Computed values

Compound, Symmetry, Case, Functional, Result
SnGeSi2O8, No. 5, +3.6% biaxial strain in the (001) plane, HSE06@PBE, calculated band gap 5.3 eV
AlB7N6P2, No. 6, at 1.5 GPa, PBE+D3(BJ), density of electronic states g(E) within roughly 0.4 eV on either side of the Fermi level 0.119 states/eV per atom